Simulation summary

Compound; Symmetry; Case; Functional; Remark; Result
Al2Au; #225; one Br atom captured by the Au monovacancy, relative to the defect-free crystal, Br adjacent to 8 Al, HBr as Br source and H2 as by-product, pure Au as reservoir for the removed Au; r2SCAN+rVV10 on rescaled r2SCAN geometries; not checked against measurements; "solution energy without ZPE correction 3.16 eV; solution energy including r2SCAN zero-point energy 3.15 eV"
Al2Pt; #225; Na dopant on an Al site, element-rich limits at μ_i = μ_i(pure element) or where a vacancy formation energy reaches zero, other compounds neglected; r2SCAN meta-GGA; not checked against measurements; "defect formation energy of dissolved Na, Pt-rich chemical potentials, bulk Na reference 0.48 eV; defect formation energy of dissolved Na, Al-rich chemical potentials, bulk Na reference 1.93 eV"
NbN; P-6m2; Bi on Nb's site, rich limits set by the pure elements or spontaneous vacancies, ignoring other compounds; PBEsol on r2SCAN geometries; not checked against measurements; "defect formation energy of dissolved Bi, Nb-rich chemical potentials, bulk Bi reference 6.55 eV; defect formation energy of dissolved Bi, N-rich chemical potentials, bulk Bi reference 3.89 eV"
WSi2; I4/mmm; interstitial Nb; r2SCAN meta-GGA; "not checked against measurements; may not be converged with the cell's size; it pushes an atom of W off its site"; dissolution energy of Nb, referenced to bulk Nb 7.81 eV
AlIr; #221; one I atom captured by the Al monovacancy, 8 Ir and 6 Al around I, counting Al vacancy formation relative to pure Al, I supplied by HI with loss of H2; r2SCAN meta-GGA; "not checked against measurements; the real crystal is probably full of vacancies, unlike this ideal one"; "solution energy without ZPE correction 8.79 eV; heat of solution with zero-point correction 8.81 eV"
single interstitial Rh atom in a-Al2SiO5; -; q = +3, midgap Fermi level, mean over the most stable site in each supercell; r2SCAN+rVV10 on r2SCAN geometries; "not checked against measurements; a learned potential made the glass"; "E_sol (ref. bulk Rh) 5.85 eV; dissolution energy with respect to a free Rh atom 0.06 eV"
interstitial Ca in amorphous SiOCN containing 11% H; -; q = +2, midgap Fermi level, mean over the most stable site in each supercell; r2SCAN meta-GGA; "not checked against measurements; the glass is a bond-switching model"; "E_sol (ref. bulk Ca) -1.28 eV; dissolution energy with respect to a free Ca atom -3.39 eV"
TiSi2; Fddd; Y on Si's site, rich limits set by the pure elements or spontaneous vacancies, ignoring other compounds; PBEsol on r2SCAN geometries; not checked against measurements; "defect formation energy of dissolved Y, Ti-rich chemical potentials, bulk Y reference 1.46 eV; defect formation energy of dissolved Y, Si-rich chemical potentials, bulk Y reference 2.47 eV"